Q: What does GGA-PBEsol give for Rb2LiCrBr6 [P-3m1]?
A: The magnetic moment per atom is 0.30 Bohr magnetons per atom.

Q: What does r²SCAN give for Ta8VCr3Fe4 [P4/mmm] (remark: doubtful)?
A: The magnetic moment per atom is 0.26 Bohr magnetons per atom.

Task: estimate the r²SCAN+rVV10 result for FeCr2Se4 [C2/m].
Answer: magnetic moment per atom 1.43 Bohr magnetons per atom

Task: estimate the GGA-PBEsol result for the (1 1 0) face of RuFeIr4 [Pmmm] (t_film = 8.7 Å).
Answer: magnetic moment per atom 0.37 Bohr magnetons per atom

Task: estimate the r²SCAN+SOC result for the (1 1 0) face of B1 neptunium monotelluride (t_film = 6.5 Å).
Answer: magnetic moment per atom 2.26 Bohr magnetons per atom

Q: What does HISS give for the (0 0 1) face of VNbO4 [I4_1/a] (t_film = 7.6 Å)?
A: The magnetic moment per atom is 0.33 Bohr magnetons per atom.

Q: What does HSE give for the (1 0 0) face of YFePdSi2 [I-4m2] (t_film = 5.9 Å) (remark: doubtful)?
A: The magnetic moment per atom is 0.63 Bohr magnetons per atom.

Task: estimate the DFT-LDA result for Ni3Fe [P4/mmm].
Answer: magnetic moment per atom 1.14 Bohr magnetons per atom
Experiment gives Fe0.25Ni0.75 (Pm-3m) a saturation moment per atom of 1.22 μB (single crystal, 300 K, atomically ordered, volume magnetization).

Q: What does HSE give for BaTb2PdO5 [P4/mbm]?
A: The magnetic moment per atom is 1.33 Bohr magnetons per atom.

Task: estimate the r²SCAN result for Ni6MnFe5 [Cm].
Answer: magnetic moment per atom 1.85 Bohr magnetons per atom

Q: What does HSE give for the (11-20) face of nickel trifluoride [R-3] (t_film = 7.2 Å)?
A: The magnetic moment per atom is 0.25 Bohr magnetons per atom.

Task: estimate the DFT-LDA result for the (111) surface of USn3 [Pm-3m] (10.5 Å film) (remark: not the ground state; doubtful).
Answer: magnetic moment per atom 0.51 Bohr magnetons per atom

Q: What does GGA-PBEsol give for the (100) surface of SmOBr [P4/nmm] (5.8 Å film)?
A: The magnetic moment per atom is 1.67 Bohr magnetons per atom.

Task: estimate the DFT-LDA result for a sheet of CdCl2-type CoCl2 [R-3m] (1 layer).
Answer: magnetic moment per atom 1.00 Bohr magnetons per atom

Task: estimate the r²SCAN result for Ta2Mn7FeCd2 [Pm].
Answer: magnetic moment per atom 1.19 Bohr magnetons per atom

Q: What does WC give for MgNi4Ag4 [I4/mmm]?
A: The magnetic moment per atom is 0.10 Bohr magnetons per atom.

Q: What does rVV10 give for Hf2VTe6 [C2/m]?
A: The magnetic moment per atom is 0.18 Bohr magnetons per atom.

Task: estimate the HSE result for the (1 1 0) face of Fe3Co2Pt4Ni [Pmm2] (t_film = 6.4 Å).
Answer: magnetic moment per atom 1.66 Bohr magnetons per atom

Q: What does r²SCAN give for BaSr2FeO5 [Immm] (remark: doubtful)?
A: The magnetic moment per atom is 0.44 Bohr magnetons per atom.

Task: estimate the GGA-PBEsol result for the (0 1 0) face of Y2CoMnO6 [P2_1/c] (t_film = 8.3 Å).
Answer: magnetic moment per atom 0.46 Bohr magnetons per atom

Q: What does HSE give for CoPtCu2 [P4mm]?
A: The magnetic moment per atom is 0.58 Bohr magnetons per atom.

Task: estimate the GGA-PBEsol result for the (110) surface of NbRu2Fe [P4/mmm] (6.6 Å film).
Answer: magnetic moment per atom 0.83 Bohr magnetons per atom

Q: What does HSE give for Zr3Cr2N5 [C2/m]?
A: The magnetic moment per atom is 0.41 Bohr magnetons per atom.

Q: What does GGA-PBEsol give for the (1 0 0) face of Ti2NiZn5 [I4/mmm] (t_film = 7.7 Å) (remark: doubtful)?
A: The magnetic moment per atom is 0.18 Bohr magnetons per atom.